Simulation summary

HZO (HfZrO4) (space group Pc), (V_{O} + Ta_{Hf}) complex, an ordered alloy, in its lowest form at each charge | HSE06 (remark: not checked against measurements) | min eig(Pij), elastic dipole tensor, q = +3, EF − E_VBM = 0 (positive for expansion) -9.4 eV | intermediate principal double-force moment of the defect (elastic dipole, positive = expansive), charge +3, Fermi level at the top of the valence band 0.7 eV | highest elastic dipole principal value for the defect with charge +3, Fermi level at the top of the valence band (expansion positive) 8.7 eV
4H-SiC (space group P63mc), As on Si's site next to Ti on Si's site, in its lowest form at each charge | r2SCAN (remark: the pair may not be bound; not checked against measurements) | min eig(Pij), elastic dipole tensor, q = +1, EF − E_VBM = 0 (positive for expansion) 4.8 eV | intermediate principal double-force moment of the defect (elastic dipole, positive = expansive), charge +1, Fermi level at the top of the valence band 13.2 eV | highest elastic dipole principal value for the defect with charge +1, Fermi level at the top of the valence band (expansion positive) 13.5 eV
Si2N2O (space group Cmc21), C on N's site next to P on Si's site, in its lowest form at each charge | DD-r2SCAN (remark: the supercell may bias an open shell's anisotropy; not checked against measurements) | min eig(Pij), elastic dipole tensor, q = +1, EF − E_VBM = 0 (positive for expansion) -6.4 eV | intermediate principal double-force moment of the defect (elastic dipole, positive = expansive), charge +1, Fermi level at the top of the valence band -0.8 eV | highest elastic dipole principal value for the defect with charge +1, Fermi level at the top of the valence band (expansion positive) -0.6 eV
monoclinic zirconia, (V_{O} + Y_{Zr}) complex, in its lowest form at each charge | r2SCAN (remark: not checked against measurements) | min eig(Pij), elastic dipole tensor, q = -1, EF − E_VBM = 0 (positive for expansion) 3.6 eV | intermediate principal double-force moment of the defect (elastic dipole, positive = expansive), charge -1, Fermi level at the top of the valence band 5.0 eV | highest elastic dipole principal value for the defect with charge -1, Fermi level at the top of the valence band (expansion positive) 9.4 eV
B4 zinc oxide, point defect Pd_{Zn}, in its lowest form at each charge | r2SCAN (remark: not checked against measurements) | min eig(Pij), elastic dipole tensor, q = +1, EF − E_VBM = 0 (positive for expansion) 5.8 eV | intermediate principal double-force moment of the defect (elastic dipole, positive = expansive), charge +1, Fermi level at the top of the valence band 7.0 eV | highest elastic dipole principal value for the defect with charge +1, Fermi level at the top of the valence band (expansion positive) 7.0 eV
ferroelectric orthorhombic hafnium oxide, (V_{O} + Sr_{Hf}) complex, in its lowest form at each charge | r2SCAN (remark: not checked against measurements) | min eig(Pij), elastic dipole tensor, q = -2, EF − E_VBM = 0 (positive for expansion) 10.4 eV | intermediate principal double-force moment of the defect (elastic dipole, positive = expansive), charge -2, Fermi level at the top of the valence band 16.1 eV | highest elastic dipole principal value for the defect with charge -2, Fermi level at the top of the valence band (expansion positive) 19.7 eV
diamond cubic silicon, (Li_{i} + V_{Si}) complex, in its lowest form at each charge | DD-r2SCAN (remark: the spin is unsure) | min eig(Pij), elastic dipole tensor, q = +1, EF − E_VBM = 0 (positive for expansion) -2.7 eV | intermediate principal double-force moment of the defect (elastic dipole, positive = expansive), charge +1, Fermi level at the top of the valence band 7.2 eV | highest elastic dipole principal value for the defect with charge +1, Fermi level at the top of the valence band (expansion positive) 7.2 eV
wurtzite gallium nitride (space group P63mc), (S_{N} + Be_{Ga}) complex, in its lowest form at each charge | DD-r2SCAN (remark: not checked against measurements) | minimum principal component of the elastic dipole tensor for q = 0 (positive = expansive) 4.6 eV | second-largest principal component of the elastic dipole tensor for charge state 0 (positive if the defect expands the lattice) 5.1 eV | elastic dipole tensor, max. principal value (q = 0, > 0 for expansion) 8.2 eV